VMo$_2$Al (P4$_2$/mmc) by r2SCAN → avg. Im ε$_{inter}$ for λ from 800 to 2500 nm 60
NbCuGeSi (P4/nmm) by r2SCAN → bulk modulus 161 GPa
ThSb2 (P4/nmm) by r²SCAN+rVV10 → centre of gravity of the occupied Sb 5p states with respect to the Fermi energy -2.33 eV
KNa3Al4Ge4O16 (P21) by HSE06 → calculated E$_g$ (direct) 5.77 eV, calculated band gap with SOC 5.77 eV
C$_7$H$_8$S$_3$ (P2$_1$2$_1$2$_1$) by r²SCAN+rVV10 → d$_{NN}$(C–H) 1.08 Å, nearest-neighbour spacing d(C–C) 1.37 Å, d$_{NN}$(C–S) 1.71 Å
Cs$_3$BaMn$_2$F$_9$ (P-3m1) by r²SCAN+U → average spin moment per Mn atom including induced moments 5 μ_B
MgFe$_3$(P$_2$O$_7$)$_2$ (P2$_1$/c) by r²SCAN+U → EFG V$_{zz}$ (Mg) 1.29 ×10²¹ V/m², η$_Q$(Mg) 0.87, Mg NQCC (absolute value) 6.19 MHz, highest-frequency Mg NQR line 1.67 MHz
Na3Mn2PuS6 (C2/m) by r2SCAN → magnetic moment 1.1 μB per atom
Bi2MgCoO6 (P21/c) by r²SCAN+U → Mg NQCC (absolute value) 2.17 MHz, highest-frequency Mg NQR line 0.596 MHz, EFG V$_{zz}$ (Co) -0.98 ×10²¹ V/m², η$_Q$(Co) 0.77, Co NQCC (absolute value) 9.96 MHz, highest-frequency Co NQR line 2.00 MHz
Na$_4$Sc$_3$NpS$_8$ (R-3m) by HSE06 → calculated band gap E$_g$ 1.4 eV
Sc4Rh3Pt (R-3m) by r2SCAN → reflectance at 450 nm 28 %, reflectance at 550 nm 43 %, reflectance at 633 nm 58 %, reflectance at 650 nm 59 %
BaLa$_3$Mn$_4$O$_{12}$ (Pmm2) by r²SCAN+U → magnetization 0.73 T, spin polarization of the density of states at the Fermi level 100 %
C$_{19}$H$_{13}$Cl$_2$NO$_2$S (P-1) by r²SCAN+rVV10 shifted to the HSE06 gap → 589 nm refractive index along an indicatrix axis inclined at 31° to a 1.69, index of refraction at 589 nm along a principal axis tilted 35° from b 1.84, 589 nm index of refraction with vibration direction nearly normal to (001) 1.93
La$_3$Y$_2$Au$_3$ (Immm) by r2SCAN → modulus of elasticity in shear 20.9 GPa, elastic modulus 55.9 GPa, Poisson's ratio ν 0.34, D$_{calc}$ 8.69 g/cm3, bulk modulus (K) 57.3 GPa, universal elastic anisotropy index 0.12
terbium palladium germanide TbPd₂Ge₂ (#139) by r2SCAN → n(Tb 5d) per atom summed over filled states 2.0, centre of gravity of the occupied Tb 5d states with respect to the Fermi energy -2.50 eV, n(Pd 4d) per atom summed over filled states 9.3, centre of gravity of the occupied Pd 4d states with respect to the Fermi energy -3.58 eV, n(Ge 4s) per atom summed over filled states 1.3, centre of gravity of the occupied Ge 4s states with respect to the Fermi energy -9.35 eV
Ca$_2$MgAg$_3$Sn$_4$ (P-4m2) by r2SCAN → ⟨V$_{Bader}$⟩(Ca) 16.0 Å^3, ⟨V$_{Bader}$⟩(Mg) 7.1 Å^3, ⟨V$_{Bader}$⟩(Ag) 26.1 Å^3, ⟨V$_{Bader}$⟩(Sn) 32.1 Å^3
LaHgO2Br (P21/m) by r²SCAN shifted to the HSE06 gap → photon energy at which the direct absorption coefficient reaches 1 μm⁻¹ 4.13 eV, calculated offset of the absorption onset above the band gap 0.26 eV, photon energy at which the direct absorption coefficient reaches 10 μm⁻¹ 5.02 eV, direct absorption coefficient at 589 nm 0.00 per μm, ideal solar cell efficiency η (thickness L = 0.5 μm, direct absorption) 0.0 %
CaEuCu$_2$Sb$_2$ (P-3m1) by r2SCAN → worst-axis resistivity scaling figure of merit ρ$_0$ × λ 393 ×10⁻¹⁶ Ω m², spin polarisation of the current 74 %
TiMnAu$_4$ (P4/mmm) by r2SCAN → magnetic moment at the Ti site -0.72 μ_B, magnetic moment at the Mn site 4.20 μ_B
Ba2SrV2O8 (R3m) by r2SCAN → r2SCAN E$_g$ w/o SOC 4.15 eV
La$_2$Zn$_3$Ga$_5$ (Ibam) by r2SCAN → real relative permittivity (n² − k²) at 633 nm 1.4, imaginary relative permittivity (2nk) at 633 nm 28
Nb$_6$FeIr (Pm-3), 193Ir nuclear gamma resonance (NGR) spectrum by r2SCAN → isomeric shift of iridium referred to Ir metal 1.79 mm/s, QS(Ir) 0.00 mm/s
Ba$_2$Au$_4$InGe$_3$ (P-4m2) by r2SCAN → worst-axis resistivity scaling figure of merit ρ$_0$ × λ 25.0 ×10⁻¹⁶ Ω m²
Cr$_2$Ir$_3$B$_5$ (Imm2) by r2SCAN → mean atomic volume 10 Å3/atom